HSE06 run on Fe_Zr in free-standing monolayer 1T-ZrSe2 (remark: depends on the cell's size; a hybrid suits the metal reservoir poorly; not checked against measurements) finished: formation energy when neutral (from bcc Fe and hcp Zr) = 4.44 eV
r²SCAN+rVV10 run on cadmium–nitrogen-vacancy complex, with cadmium on the boron sublattice, in a free-standing hexagonal BN monolayer (remark: depends on the cell's size; a lower bound, as the guest's own compounds aren't counted; not checked against measurements) finished: defect formation energy in the neutral charge state, B-rich limit, hcp Cd reference = 6.78 eV, defect formation energy in the neutral charge state, N-rich limit, hcp Cd reference = 6.78 eV
HSE06 run on isolated boron adatom on an unsupported 2H-MoTe2 monolayer (remark: the same atoms are lower as another defect; not checked against measurements) finished: E_form of the neutral defect relative to bulk α-B = 3.44 eV
rev-vdW-DF2 run on Pb on Mo's site in free-standing monolayer 2H-MoS2 (remark: the same atoms are lower as another defect; not checked against measurements) finished: neutral defect formation energy E_f with respect to fcc lead and bcc molybdenum = 6.78 eV
r²SCAN+rVV10 run on Ni-adatom defect on free-standing monolayer GeSe in the puckered phase (remark: the same atoms are lower as another defect; not checked against measurements) finished: formation energy of the neutral defect relative to bulk fcc Ni = 1.29 eV
HSE06 run on Pt adatom on freestanding monolayer 1T-HfSe2 (remark: a hybrid suits the metal reservoir poorly; not checked against measurements) finished: formation energy of the neutral defect relative to bulk fcc Pt = 0.88 eV
rev-vdW-DF2 run on an adatom of Fe on free-standing monolayer 2H-MoSe2 (remark: not checked against measurements) finished: neutral defect formation energy referenced to bcc Fe = 3.17 eV
r²SCAN+rVV10 run on Cl on Se's site beside Cl on Se's site across the layer in free-standing monolayer 2H-WSe2 (remark: not checked against measurements) finished: E_form (neutral, Cl2(g) and Se(s) reservoirs) = 1.59 eV